DFT results

Ru single atom + V_S(top) in free-standing 1T-SnS2 monolayer, in its adsorbed configuration, reached from the upper face by r2SCAN+rVV10 => Hirshfeld spin population of Ru, N↑ − N↓ 0.00 Bohr magnetons, net spin moment 0 Bohr magnetons
dehydrated a-SiO2 surface carrying free OH groups (1.4 per nm²) alongside strained, exposed Si atoms, Al atom (in AlCl2; bonded to 2 Cl, and to 2 O of the surface) of reacted AlCl3 (split into AlCl2 (on O) and Cl (on Si)), at a coverage of 0.69/nm² by PBEsol ΔSCF on r2SCAN+rVV10 geometries (remark: not checked against measurements; one small patch, and a learned potential made the glass; the surface is metastable, as it has a lower form; other products may be lower) => Al 2p3/2 XPS peak shift in binding energy, referenced to Al with 3 bonded Cl neighbours in AlCl3 vapour -1.83 eV
outward diffusion of H at the Al/Sc-terminated Al3Sc(111) surface, 1.1 H atoms/nm², from its most stable site up to 2.15 Å deep to that on the surface, no tunneling by RPBE + harmonic transition-state theory on rescaled rev-vdW-DF2 geometries and vibrations (remark: not checked against measurements; almost no barrier, so only a formal rate) => base-10 logarithm of the rate constant in s⁻¹ at 200 °C 13.0, base-10 logarithm of the rate constant in s⁻¹ at 300 °C 13.1, base-10 logarithm of the rate constant in s⁻¹ at 400 °C 13.1
OH-terminated a-InGaZnO4 (rearranged) after substitution of F for 0.9 OH per nm², simulation cell with a 1.16 nm² cross-section parallel to the surface by r2SCAN+rVV10 (remark: one patch of a glass that a learned potential made) => number of severed backbonds in the slab cell 0.0
otherwise H-terminated Si(001)-(2×1), reaction SiH2Cl2(g) → SiHCl2* + H* (dissociative adsorption) at neighbouring atoms of two dimers in one row (bare Si and bare Si), cell cross-section 2.36 nm² parallel to the surface by r2SCAN+rVV10 => d(Si–Si) at the TS (bond formed) 3.04 angstrom, R(H-Si) in the transition-state geometry, new bond 2.16 angstrom, TS bond length of the Si–H bond that is cleaved 1.52 angstrom, lower bound on the imaginary frequency of the transition state 243 cm⁻¹
reaction Ni(tmeda)Cl2(g) + 2 Al(C2H5)3(g) → Ni(s) + 2 Al(C2H5)2Cl(g) + tmeda(g) + C2H4(g) + C2H6(g), tmeda: tetramethylethylenediamine by optB88-vdW//rev-vdW-DF2 (remark: this method missed its lab check, putting depositions too far uphill) => ZPE-uncorrected reaction energy (electronic energies only) -1.53 eV, reaction free energy at 200 °C with each gas at 1 bar -3.19 eV, reaction free energy at 300 °C with each gas at 1 bar -3.50 eV, reaction free energy at 400 °C with each gas at 1 bar -3.81 eV
monoclinic HfO2 (P21/c, no. 14), Ti_{i}, charge -1, spin 1/2, about C1 symmetry, nucleus: Hf with 7 O at 2.03 to 2.25 Å, 5.15 Å from the atom with the most spin by DD-PBE0 on HSE06 geometries => spin density integrated over the atom's Voronoi cell 0.008 electrons
the gas-phase reaction Al(EtCp)Cl2 → Al(CH3)Cl2 + cyclo[C(CH2)CHCHCHCH] by ωB97M(2)//PBE0-D3(BJ) (remark: not checked against measurements) => reaction enthalpy at 298 K 156.8 kJ mol⁻¹
gas-phase abstraction Ir(MeCp)(chd) + CH3 → Ir(cyclo[CH2CHCHCHCHCH])(MeCp) + CH4, chd: 1,3-cyclohexadiene by PW6B95-D3(BJ)//ωB97X-D3(BJ) (remark: the same calculation in ωB97M-V missed its lab check on transition metals' reaction enthalpies) => enthalpy of reaction at 298 K -73.3 kJ mol⁻¹
uncoated Cu2O(111) substrate, ordered monolayer of the carboxylic acid C13H10O2 (R-COOH → RCOO* + H*, R = biphenyl-4-yl, H* on a surface anion), areal density 3.23 nm⁻², 1-molecule supercell by rev-vdW-DF2 (remark: not checked against measurements; a non-stoichiometric surface may be more stable; protons moved, so the layer isn't quite the equation's product; includes a rearrangement of the surface) => ΔE_rxn per molecule (vs uncoated surface + gas, negative if favourable) -2.14 eV, grafting energy per unit area from the vapour onto the ungrafted surface (negative = favourable) -6.9 eV/nm²
adsorbate-free CaO(100), reaction Ca* + Hacac(g) → Ca(acac)* + H* (on O) at a top Ca atom (originally bonded to 5 O), simulation cell with a 1.37 nm² cross-section parallel to the surface by RPBE//r2SCAN+rVV10 (remark: not checked against measurements) => reaction energy for uptake of the ligand -1.01 eV
low-k organosilicate glass (SiCOH) with a 1:1 CH3:Si ratio (Si22C22O33H66 supercell), reaction Si-O + HF → Si-F + H-O of one molecule with one Si-O bond, one bond selected for low ETS, r = 1.64 Å, θ(Si–O–Si) = 137°, nearest neighbors of attacked Si: 2 O and 2 C, of leaving O: 2 Si by r2SCAN+rVV10 (remark: the glass is a bond-switching model) => ZPE(pre-reaction complex) − ZPE(free molecule) − ZPE(empty glass) 0.07 eV, ΔZPE of reaction (vs. free molecule + bare glass) 0.09 eV
amorphous In-Ga-Zn oxide (In:Ga:Zn = 2:1:2), In atom (bonded to 5 O at 2.07 to 2.23 Å), defect-free, quenched sample 2 by r2SCAN with semicore states (remark: such values missed their lab check, which had only other elements; a learned potential made the glass) => ¹¹⁵In nuclear quadrupole coupling constant (C_Q) 297 MHz
gaseous Ru(CO)4(PMe3), name: tetracarbonyl(trimethylphosphine)ruthenium by B2GP-PLYP-D3(BJ)//ωB97X-D3(BJ) (remark: not checked against measurements) => vertical ionization energy 7.94 eV, adiabatic IE 7.00 eV
one Au atom on free-standing graphene with a divacancy whose 4 rim atoms are alternately substituted by N and O by rev-vdW-DF2 on r2SCAN+rVV10 geometries (remark: not checked against measurements) => through-plane migration barrier across the sheet from the landing site 1.00 eV
H-terminated Ge(100)-(2×1) (one H per dimer atom), etch step (*Ge)2(*GeH)GeF + HCl(g) → (*Ge)(*GeH)GeClF + *GeH (HCl breaking the Ge-Ge back bond), computational cell spanning 1.28 nm² in the surface plane by rev-vdW-DF2//r2SCAN+rVV10 (remark: not checked against measurements) => binding energy of the reactant to the surface (negative if bound) -0.40 eV, ΔE (separated reactants → product) -0.11 eV
polar orthorhombic (Pca21) HfO2 with Y on 6.25% of the cation sites, Ce on 3.12% of the cation sites and compensating vacancies on 1.56% of the O sites, stress-free, one quasi-random Hf29Y2CeO63 cell, uniform polarization reversal with oxygen crossing the cation planes, through Pbcm by DFT (r2SCAN) (remark: the same calculation in r2SCAN+rVV10 missed its lab check; real films switch at far lower fields) => ideal coercive field from the steepest point of the switching energy profile, forward 17.9 MV/cm, intrinsic switching field from the maximum slope of the energy path, backward 20.2 MV/cm
anatase-type TiO2 with Ti-site co-doping by 1 Y and 1 Ta per 16 formula units, most stable of the configurations tested, unstressed, P1 space group, axes in the ideal anatase setting with a ≤ b by DFT (LDA) (remark: the same calculation in r2SCAN+rVV10 missed its lab check; the cell is polar, so this may be a frozen ferroelectric's response) => wavenumber of the soft transverse optical phonon polarised along a 36 cm⁻¹, soft-mode frequency along the b axis 248 cm⁻¹, c-axis soft-mode frequency 320 cm⁻¹, relative weight of the soft mode in the phonon part of the permittivity (E ∥ a) 0.38, b-axis soft-mode contribution normalized to the b-axis ionic dielectric constant 0.43, fractional soft-mode contribution to ε_ion along c 0.25
AsGa (F-43m, no. 216), Mg-on-Ga substitution at the As-core perfect 60° dislocation, Burgers vector 1/2⟨110⟩, line along ⟨110⟩, glide plane (111), core structure: glide set, with a 5/7 ring and a single period, one defect per 16.0 Å of line by DFT (r2SCAN) (remark: this method missed its lab check in Si; includes the potential of a charged line, which depends on the cell) => defect–dislocation binding energy at EF = EV + 0.16 eV, positive for attraction 0.94 eV, defect–dislocation binding energy at EF = EV + 0.72 eV, positive for attraction 0.72 eV
the gas-phase dissociation AuMe(CNMe)⁻ → AuMe⁻ + CNMe, CNMe: methyl isocyanide by ωB97M-V//ωB97X-D3(BJ) (remark: not checked against measurements) => E_diss at 0 K 1.30 eV
the reaction MoO2I2* + B* → MoO2I* + BI* on Mo(110) by harmonic transition-state theory on rev-vdW-DF2 (remark: this method missed its lab check on barriers; a bond is so stretched that an adsorbate may be little more than its pieces) => log10(k_rev/s⁻¹) at 300 °C, per site at unit coverages 8.6
amorphous InGaZnO_x (In/Ga/Zn molar ratio 4/1/1), In atom (neighbours O at 2.07, 2.11, 2.12 and 2.29 Å; H at 2.40 Å; nearest metal Zn at 2.90 Å; 1.94 Å from the defect) at an O vacancy holding one H (charge 0; as H on metal; the missing O was bonded to 2 In, 1 Ga and 1 Zn; nearest metals Zn at 1.9 Å, In at 1.9 Å, Zn at 2.7 Å, In at 2.7 Å and In at 3.5 Å) by LAK on r2SCAN geometries (remark: a learned potential made the glass; it may ionize in a larger cell; this form is never the stable one in HSE06) => spin-up minus spin-down s-electron count in the atomic PAW sphere 0.052 electrons, p spin population ρp inside the atom's PAW sphere 0.047 electrons, local d spin magnetization in the PAW sphere 0.009 electrons
3C-CSi (F-43m, no. 216), Mg_{i}, charge state +2 by DFT (PBEsol) => magnesium–carbon distance for the 4 closest carbon neighbors 1.95 angstrom, stretching force constant between magnesium and each of its 4 nearest carbon atoms 12.1 eV/Å², magnesium–silicon distance for the 6 closest silicon neighbors 2.35 angstrom, stretching force constant between magnesium and each of its 6 nearest silicon atoms 9.1 eV/Å²
amorphous InGaZnO_x (In/Ga/Zn molar ratio 5/1/6), H atom (neighbours In at 1.87 Å (which has 5 O), In at 2.08 Å (5 O), In at 2.36 Å (5 O); nearest O at 2.61 and 2.65 Å) at an O vacancy holding two H (charge 0; as two H on metals; the missing O was bonded to 3 In; nearest metals In at 2.0 Å, In at 2.4 Å, In at 2.5 Å, In at 2.6 Å and In at 3.1 Å) by HSE06 on r2SCAN geometries (remark: such values missed their lab check, which had only other elements; a learned potential made the glass; includes a lasting rearrangement of the glass) => ²H C_Q 0.055 MHz, asymmetry ηQ of the quadrupole coupling tensor 0.34
CH2NH2* dissociation to CHNH2* + H* at the (111) surface of copper by RPBE//rev-vdW-DF2 (remark: not checked against measurements) => reaction energy for separately adsorbed reactants and products 0.47 eV
intermediate of the gas-phase oxidative addition Rh(acac) + H2 → RhH2(acac), triplet, with both the old and the new bonds; acac: acetylacetonate by ωB97X-D3(BJ) => Hirshfeld charge of the first reactant fragment -0.01 e, total spin population on the atoms of the first reactant 1.95
the gas-phase reaction BMe2(acac) → BMe2 + acac, acac: acetylacetonato by a collision-limit estimate on r2SCAN-D4//PBE0-D3(BJ) (remark: not checked against measurements) => upper limit of log10 k∞ (k∞ in s⁻¹) at 200 °C -36.1, upper limit of log10 k∞ (k∞ in s⁻¹) at 300 °C -26.0, upper limit of log10 k∞ (k∞ in s⁻¹) at 400 °C -19.0
alpha-Al2O3, v_{Al}, charge 0, spin 3/2, about C3 symmetry, nucleus: O with 3 Al at 1.76 to 1.86 Å, 2.81 Å from the atom with the most spin, mean of 3 alike by hybrid DFT (HSE06) (remark: the ground state is unsure) => ¹⁷O A-tensor eigenvalue of smallest magnitude 0.41 MHz, ¹⁷O A-tensor eigenvalue of intermediate magnitude 0.69 MHz, principal component of A(¹⁷O) with the largest absolute value -4.65 MHz, core correction A1c to the ¹⁷O Fermi-contact hyperfine coupling 1.39 MHz
aqueous [Ni(C2O4)2(H2O)2]²⁻ ion, octahedral, triplet, ligand bound by 4 carboxyl O; ligand, in any protonation state: oxalate by ωB97M-V/SMD//B3LYP-D4 with 12 explicit outer waters => total IAO charge on the outer water molecules -0.38 e
aqueous cleavage of the Sn-O bond of Sn(CH3)(OH)2-OSn(OH)2CH3 (a cluster model of a tin-oxo resist) by water (helped by NH3), 3 additional explicit water molecules, 1 M etchant, hydrolysis by ωB97M-V/SMD//B3LYP-D4 (remark: this method missed its lab check; includes the metal's uptake of water; the metal may hold too few waters; forms with a further bridge, which can be much lower, were left out) => complexation free energy at 25 °C (reactant complex minus separated reactants) -17.2 kJ mol⁻¹, product-complex free energy at 25 °C, referenced to the free reactants -10.1 kJ mol⁻¹
lutetium-doped wurtzite AlN (8.33% of cation sites), (0001) film, εxx = εyy = -1%, single SQS cell (Al44Lu4N48), lowest unconstrained switching pathway found, 48 f.u. switched by DFT (r2SCAN) (remark: not checked against measurements) => energy barrier to polarisation reversal, ΔEb 76.3 meV per formula unit
Si2W (I4/mmm, no. 139), off-center substitutional F at the W site by PBEsol + defect scattering theory (remark: not checked against measurements; only the initial slope, as a whole at.% may add far less; spin-orbit coupling would change it) => orientationally averaged specific residual resistivity (dilute limit) 65.8 μΩ cm per at.%